First-principles data

amorphous 2:1:2 indium-gallium-zinc oxide, Zn atom (neighbours O at 1.93, 1.97 and 2.01 Å; H at 1.62 Å; nearest metal Zn at 3.00 Å; 1.62 Å from the defect) at interstitial H (charge -1; as H on metal; nearest metals Zn at 1.6 Å, In at 2.1 Å, Zn at 2.5 Å, Ga at 2.5 Å and Zn at 3.2 Å)
functional: r2SCAN ΔSCF
remark: not checked against measurements; a learned potential made the glass; usually not the lowest form at this charge; includes a lasting rearrangement of the glass; without the cell's charged background, about 0.2 eV higher per unit of positive charge
ΔE$_{B}$(Zn 2p) with respect to the pristine-film Zn average: -0.31 eV

second intermediate in the aqueous cleavage of the Ti-N bond of Ti(OH)3-NHTi(OH)3 (a cluster model of the oxidised surface of a nitride of Ti) by Cl⁻, 3 further explicit waters, etchant at 1 mol/L, a path on which the metal first binds the new group; at this point: with the bond whole and a new group other than water on the metal
functional: ωB97M-V/SMD//B3LYP-D4
Wiberg bond order (WBO) of the titanium–nitrogen bond to the leaving group: 0.46
IAO charge on the central Ti atom: 1.32 e
leaving-nitrogen IAO charge: -0.95 e
Wiberg bond index (WBI) for the new Ti-Cl bond: 0.61

magnesium-doped Hf$_{0.5}$Zr$_{0.5}$O$_{2}$, monoclinic P21/c polymorph, 3.12% cation-site substitution, 1.56% of O sites vacant as compensation, coherent with the (111) plane of the polar phase at -2% biaxial strain, in its own most stable orientation, one SQS supercell (Zr$_{16}$Hf$_{15}$MgO$_{63}$)
functional: r2SCAN+rVV10
remark: the monoclinic phase is strongly distorted
average Bader charge of Mg: 1.77 e
average Bader charge of Hf: 2.72 e
average Bader charge of Zr: 2.69 e
average Bader charge of O: -1.36 e

ferroelectric orthorhombic HfO$_{2}$, $\mathrm{Ti_{i}}$ center
functional: HSE
remark: a lower state may be missing; this method missed its lab check
highest stable charge q: 4 e
minimum stable charge state: -2 e